Calculated properties

a Si dangling bond (three O back bonds) near the SiO2/Si(001) interface (model 2) (2.6 Å into the amorphous SiO2 from interface 1, total charge 0, reaction: Si• + H2O → Si-OH + H) was studied in HISS (remark: one path at one site in one model; the bonds that change differ from those named; the products have a lower arrangement; not checked against measurements), where its activation energy of the reverse reaction equals 1.22 eV.
A Ga atom (bonded to 4 O at 1.83 to 1.94 Å) in a-InGaZnO (In:Ga:Zn = 2:1:3) (defect-free, quenched sample 5) was studied in LAK on r2SCAN geometries (remark: such values missed their lab check; a learned potential made the glass), where its ⁷¹Ga quadrupolar coupling constant C_Q equals 17.5 MHz.
One impact of a neutral 25 eV Ar atom on (101) surface of α-cristobalite SiO2 with a single-silanol density of 4.9 per nm² (incident along the normal, aimed at a point 0.1 Å from the highest Si atom, on a line that passes 0.87 Å from O at the top and 1.68 Å from H 0.1 Å above the top, slab at 0 K, depths below the host's highest atom, negative above it) was studied in r2SCAN molecular dynamics (remark: one trajectory, not a mean), where its nearest-neighbor distance of the projectile at t = 60.8 fs equals 2.51 angstrom, its nearest-neighbor distance of the projectile at t = 100.4 fs equals 3.39 angstrom, its nearest-neighbor distance of the projectile at t = 139.4 fs equals 3.10 angstrom, its nearest-neighbor distance of the projectile at t = 178.4 fs equals 3.14 angstrom and its nearest-neighbor distance of the projectile at t = 217 fs equals 3.69 angstrom.
Hf on Al's site next to La on Al's site in alpha-Al2O3 (R-3c) (charge +2, spin 1/2, about C1 symmetry, nucleus: O with 4 Al at 1.83 to 1.97 Å, 2.73 Å from the atom with the most spin) was studied in HSE06, where its ¹⁷O HFC principal value A_ii (lowest in magnitude) equals 0.66 MHz, its intermediate-magnitude principal value of the ¹⁷O hyperfine tensor equals 0.69 MHz, its largest-magnitude principal value of the ¹⁷O hyperfine tensor equals -13.8 MHz and its core spin-polarisation contribution to A_iso(¹⁷O) equals 3.83 MHz.
C on Si's site near the interface of nitrided SiO2 on the polar faces of 4H-SiC (0.7 Å into the 4H-SiC from interface 1, the Si face, (0001), of 4H-SiC against nitrided SiO2) was studied in r2SCAN (remark: one site in one model; shallow levels aren't counted), where its most stable defect charge state at the valence-band edge of 4H-SiC equals 1 e and its stable charge state for E_F at the 4H-SiC conduction band minimum equals -1 e.
the aqueous conversion of [Pd(C2H6NO)(H2O)2]⁺ (square planar, singlet, ligand bound by 1 alcohol O and 1 amine N) to [Pd(C2H7NO)(OH)(H2O)]⁺ (square planar, singlet, ligand bound by 1 alcohol OH and 1 amine N, protonated at coordinated alcohol O) (balanced by liquid water; ligand, in any protonation state: ethanolamine) was studied in PBE0-D3(BJ)/SMD//B3LYP-D4 with no outer waters (remark: not checked against measurements), where its standard Gibbs energy difference (products − reactants) at 25 °C equals 7.4 kJ/mol.
Within ωB97M-V/C-PCM//B3LYP-D4 with no outer waters, the formation of [Zr(C4H4O5)(OH)2(H2O)2] from [Zr(OH)4(H2O)2] and C4H6O5 in aqueous solution with release of 2 H2O (ligand, in any protonation state: L-malate) (remark: not checked against measurements, and ωB97M-V/SMD's mean absolute error on binding constants is 9.3 log units) is found to have a log K at 25 °C of 8.5.
Within r2SCAN, a suspended (100)-oriented film, 1.03 nm in thickness, of OsSi (Pm-3m, No. 221) (7 atomic layers, both faces Si-terminated) (remark: magnetic here, unlike the bulk, perhaps spuriously; functionals differ widely on its moments) is found to have a maximum magnetic moment per atomic site of 0.19 Bohr magnetons, a lowest signed atom-resolved magnetic moment (positive along the largest moment) of 0.01 Bohr magnetons and a summed site magnetic moments Σm_i per 7-atom cell of 0.78 Bohr magnetons.
Within harmonic transition-state theory on optB88-vdW//rev-vdW-DF2, the reaction SiH3N(CH3)2* → N(CH3)2* + SiH3* on Si-terminated MnP-type RhSi(011) (axes b < a < c) precovered with 3.8 CH2CHCH2 per nm² (1.58 nm² cell) (remark: the same calculation in rev-vdW-DF2 missed its lab check on clean surfaces' barriers; the layer rearranges into a higher form than its reference, and a lower one may exist; an adsorbed state may be short-lived; it may split as it lands; the layer has a lower arrangement that the search missed; only an estimate, as no saddle converged; may be too fast, as any rise to the separated fragments isn't counted) is found to have a log₁₀ of the forward rate constant k_f (s⁻¹) at 200 °C of 10.7, a log₁₀ of the forward rate constant k_f (s⁻¹) at 300 °C of 11.1 and a log₁₀ of the forward rate constant k_f (s⁻¹) at 400 °C of 11.4.
Si on In's site next to Zn on In's site in bixbyite In2O3 (Ia-3) (charge 0, C1 symmetry, local vibrational mode: the 4th highest of 4 found about its light atoms, mainly a stretch of O-Si) was studied in r2SCAN (remark: its lab check passed, but had no case like this; the structure may be metastable in r2SCAN), where its ²⁸Si→³⁰Si isotope shift of the harmonic frequency for the defect's Si atom equals -5.1 cm⁻¹ and its ¹⁶O → ¹⁸O isotope shift of the harmonic frequency for an O atom 1.70 Å from the defect Si atom equals -14.5 cm⁻¹.
Within r2SCAN+rVV10, the band of the Si-N stretch of NH2 bonded to Si (2 modes per cell) at the reacting site after the step N-H* + Hf(NMe2)4 → N-Hf(NMe2)3* + HNMe2 on (10-10) face of beta-Si3N4 carrying 4.5 NH2 sites and 4.5 NH sites per nm² (1.3 nm² cell) (remark: such values missed their lab check in r2SCAN+rVV10; the product may have lower forms) is found to have an intensity-weighted average harmonic wavenumber of 814 cm⁻¹ and a vibrational wavenumber in the harmonic approximation with hydrogen exchanged for deuterium of 785 cm⁻¹.
Within DD-r2SCAN, La on the Hf site in ordered Hf0.5Zr0.5O2 (Pc, No. 7) (net spin 2 μB at charge +1 and 1 μB at charge 0) (remark: the same atoms are lower as another defect; such values missed their lab check) is found to have a ħΩ (charge +1, +1/0 configuration coordinate) of 27 meV, a Franck–Condon relaxation energy in charge state 0 after a vertical transition from charge state +1 of 1.41 eV, a Huang–Rhys factor S for relaxation in charge state 0 from the geometry of charge state +1 of 42, a ħΩ (charge 0, +1/0 configuration coordinate) of 29 meV and a FWHM at 0 K of the luminescence from electron capture by a centre of charge +1 of 0.57 eV.
Sn-substituted Pca2₁ ZrO2, 6.25% of cation sites (clamped to the polar phase's (001) plane at +2% biaxial strain, in its own lowest orientation, one quasi-random Zr30Sn2O64 cell) was studied in r2SCAN+rVV10 (remark: not checked against measurements), where its min(a_pc, b_pc, c_pc) equals 5.005 angstrom, its intermediate edge length of the pseudocubic cell equals 5.158 angstrom and its long-axis lattice parameter of the pseudocubic cell equals 5.381 angstrom.
Within r2SCAN+rVV10//rev-vdW-DF2, the reaction H2O* + O* → 2 OH* on Si-terminated NbSi2(10-12) precovered with 13.7 O per nm² (1.53 nm² cell) (remark: the same calculation in rev-vdW-DF2 missed its lab check on clean surfaces' barriers; the surface itself rearranges; the layer rearranges into a lower form than its reference; the layer rearranges into a higher form than its reference, and a lower one may exist; the layer has a lower arrangement that the search missed; may include a further rebuilding of the surface; the barrier may be too low, as DFT didn't follow the whole path) is found to have an E_TS − E_IS, with the reactants adsorbed separately as the initial state of 0.06 eV.
Within LAK on r2SCAN geometries, a Ga atom (bonded to 4 O at 1.80 to 1.93 Å) in indium gallium oxide (amorphous, 1 In per 2 Ga) (defect-free, quenched sample 8) (remark: such values missed their lab check; a learned potential made the glass) is found to have a ⁷¹Ga quadrupolar coupling constant C_Q of 22.7 MHz.
Within r2SCAN, Si_P at the Ga core of the 90° Shockley partial dislocation in GaP (F-43m, No. 216) (Burgers vector 1/6⟨112⟩, line along ⟨110⟩, glide plane (111), core structure: glide set, with the double-period reconstruction, one defect per 15.4 Å of line) (remark: not checked against measurements; includes the potential of a charged line, which depends on the cell) is found to have a (+1/-1) transition level above the bulk valence band maximum for the defect at the dislocation core of 0.82 eV.
Within TASK, substitutional Ga on an Hf site near the amorphous HfO2/amorphous InGa3Zn2O8 interface (1.9 Å into the amorphous HfO2 from interface 1, at a site bonded to 6 O) (remark: one site in one model; a metastable level in HSE06; the same calculation in HSE06 missed its lab check) is found to have a thermodynamic transition level ε(0/-1) relative to the valence band maximum of amorphous InGa3Zn2O8 of 0.68 eV.
P diffusion along the (11-22)[1-100] symmetric tilt grain boundary in hcp Ru was studied in r2SCAN (remark: this method missed its lab check), where its P–V pair migration energy along [1-100] (Ru sites) equals 1.96 eV, its P–V pair migration energy along [11-2-3] (Ru sites) equals 1.73 eV, its migration energy of the P interstitial or interstitialcy along [1-100] equals 2.88 eV and its migration energy of the P interstitial or interstitialcy along [11-2-3] equals 2.32 eV.
the reaction Ni(iPr-dad)2* → Ni(iPr-dad)* + iPr-dad* on Ni(111) (iPr-dad: 1,4-diisopropyl-1,4-diazabutadiene) was studied in optB88-vdW//rev-vdW-DF2 (remark: this method puts whole depositions too far uphill), where its energy of reaction with all species adsorbed separately equals -0.66 eV.
A Ga atom (bonded to 4 O; 3.09 Å from the defect) at interstitial H (charge -1; as a hydroxyl; nearest metals Ga at 2.6 Å, Ga at 2.6 Å, Ga at 2.8 Å, Ga at 2.8 Å and In at 3.0 Å) in amorphous In-Ga oxide (In:Ga = 1:5) was studied in r2SCAN (remark: not checked against measurements; a learned potential made the glass; the structure isn't a minimum in HSE06; metals trap two of the electrons, and in HSE06 such forms are almost never as stable as charge +1; includes a lasting rearrangement of the glass; without the cell's charged background, about 0.2 eV higher per unit of positive charge; with the core hole its sign may differ), where its initial-state Ga 1s core-level binding energy shift relative to the Ga average in the defect-free film equals 0.23 eV and its initial-state Ga 1s core-level binding energy shift relative to the same atom in the defect-free structure equals -0.07 eV.
Within RPBE-D3//r2SCAN+rVV10, Hf(NMe2)4 adsorbed on amorphous Ta2O5 with 4.7 OH per nm² (coverage 0.79 per nm², intact) (remark: not checked against measurements; one small patch, and a learned potential made the glass; the surface is metastable, as it has a lower form; at best metastable, as a reacted form is lower in r2SCAN+rVV10) is found to have an electronic adsorption energy ΔE_ads, exothermic negative of -1.91 eV.
interstitial H near the a-Al2O3/a-SiO2 interface (3.6 Å into the amorphous SiO2 from interface 1, bonded to 1 O at charge +1, bonded to 1 Si at charge -1) was studied in HSE06 (remark: one site in one model; a metastable level; its depth differs with its charge; this method missed its lab check; includes rebonding), where its mass-weighted distortion ΔQ (0/-1) equals 8.9 amu^½ Å.
Within r2SCAN, a Ga atom (neighbours O at 1.85, 1.87, 1.90 and 1.95 Å; nearest metal Ga at 2.85 Å; 2.15 Å from the defect) at an O vacancy (charge +2; the missing O was bonded to 3 Ga; nearest metals Ga at 2.1 Å, Ga at 2.1 Å, Ga at 2.2 Å, Ga at 3.1 Å and Ga at 3.1 Å) in a-Ga2O3 (remark: not checked against measurements; a learned potential made the glass; without the cell's charged background, about 0.2 eV higher per unit of positive charge; with the core hole its sign may differ) is found to have an initial-state Ga 1s core-level binding energy shift relative to the Ga average in the defect-free film of 0.79 eV and an initial-state Ga 1s core-level binding energy shift relative to the same atom in the defect-free structure of 0.95 eV.
TaI5 adsorbed on the CH3-precovered Al-terminated Al3Ta(110) surface (7.2 CH3/nm²) (1.4 nm² cell) was studied in rev-vdW-DF2 (remark: this method missed its lab check on clean surfaces; an adsorbed state may be short-lived; the layer has a lower arrangement that the search missed; it binds differently on the clean surface), where its change in adsorption energy relative to the clean surface (positive = weaker binding) equals 2.11 eV.